We ran r²SCAN on titanium tantalum sulfide (Ti<sub>3</sub>TaS<sub>6</sub>) [R-3] and found that its cell volume per atom is 17.7 Å³ per atom.
We ran r²SCAN on lithium aluminum molybdenum nitride (LiAlMo<sub>2</sub>N<sub>4</sub>) [P-3m1] and found that its cell volume per atom is 9.2 Å³ per atom.
We ran r²SCAN on titanium niobium nitride (TiNbN<sub>2</sub>) [P4/mmm] and found that its cell volume per atom is 10.2 Å³ per atom.
We ran r²SCAN on CaNaCsI<sub>3</sub>Br [Pnma] and found that its cell volume per atom is 40.6 Å³ per atom.
We ran r2SCAN+rVV10 on gold tantalum telluride (Au<sub>3</sub>TaTe<sub>4</sub>) [P-43m] and found that its cell volume per atom is 30.0 Å³ per atom.
We ran r²SCAN on BiSn4PTe4 [R3m] and found that its cell volume per atom is 30.8 Å³ per atom.
When rubidium tin antimonide (RbSn<sub>3</sub>Sb<sub>3</sub>) [P3m1] is calculated with HSE06, the cell volume per atom is 35.8 Å³ per atom.
We ran r2SCAN+rVV10 on PtGeTe [Pca21] and found that its cell volume per atom is 20.7 Å³ per atom.
When intermetallic Pd<sub>2</sub>AuCd [P4/mmm] is calculated with r²SCAN, the cell volume per atom is 16.5 Å³ per atom.
We ran r²SCAN on copper gold tantalum telluride (Cu<sub>2</sub>AuTaTe<sub>4</sub>) [P-42m] and found that its cell volume per atom is 27.9 Å³ per atom.
When Hf3V [P63/mmc] is calculated with PBEsol, the cell volume per atom is 19.6 Å³ per atom.
When AgMgScSe3 [R3m] is calculated with r²SCAN, the cell volume per atom is 23.3 Å³ per atom.